DFT results

When Lu4Al3GaC4 (Cm) is calculated with DFT (r2SCAN) (remark: doubtful: two programs disagree under PBEsol), the mean nearest-neighbour (NN) distance of gallium for a coordination number of 2 is 2.108 Å.

When K2LiNaO4Pb (Cm, monoclinic) is calculated with vdW-DF-cx, the electron effective mass m* is 0.40 m_e.

When a (001)-oriented AlCo surface (P2_13, cubic) (9.1 Å thick film) is calculated with DFT (r2SCAN) (remark: doubtful: it includes the strain energy of another functional's geometry), the surface formation energy is 2.1 J/m^2.

We ran BEEF-vdW on the (11-20) surface of SrCa2Mg2Ga2 (R-3m) (12.1 Å film) and found that its calculated energy gap is 0.0 eV.

We ran hybrid DFT (HSE06) on HfZr3Ti4N8 (R3m) and found that its electronic density of states near the Fermi level (within about 0.4 eV) is 0.307 states/eV per atom.

We ran DFT-PBEsol on a neutral oxygen interstitial in Al2C2Cr3Ta (P3m1, trigonal) (vs. pure elements, 32 atoms/cell) and found that its E_form is -2.3 eV.

We ran DFT (r2SCAN) on a (010)-oriented BaCaZn surface (C2/m, monoclinic) (6.7 Å thick film) and found that its surface formation energy is 0.5 J/m^2.

We ran DFT-PBEsol on Cu substituting for Co (next to 12 Co) in Co7Pt (Fm-3m) (1 in 28) and found that its electronic density of states near the Fermi level (within about 0.4 eV) is 1.137 states/eV per atom, its spin polarization near the Fermi level is -62.62 %, its total spin moment per cell is 46.48 Bohr magnetons and its largest on-site spin moment is 1.797 Bohr magnetons.

When germanium replacing arsenic in ordered Hf0.5Ti0.5As0.5P0.5 (P-3m1, trigonal) (1/8 substitution) is calculated with DFT (r2SCAN), the a is 3.640 Å, the c lattice constant is 12.23 Å, the doped-site bond distance d_avg, averaged over the 6 nearest neighbours is 2.696 Å and the per-atom volume change ΔV/V0 is 0.133 %.

We ran sX-LDA on sulfur replacing selenium (3-fold site) in a sheet of Bi2Se2Te (doped with 25% sulfur) (remark: doubtful) and found that its VBM depth below vacuum is 6.0 eV.

When bromine replacing selenium (site 4 of 4) in MoNbSe8Ta2 (Imm2, orthorhombic) (1/16 substitution) is calculated with r2SCAN+rVV10 (remark: doubtful: the cells may differ in a second way, such as a distortion that only some of them made, so their differences needn't come from the stated change), the electronic density of states near the Fermi level (within about 0.4 eV) is 0.472 states/eV per atom.

When antimony replacing selenium (next to 1 Mo and 2 Ti) in a sheet of MoSe8Ti2Zr (1/16 substitution) is calculated with DFT (LDA) (remark: doubtful), the workfunction is 5.5 eV.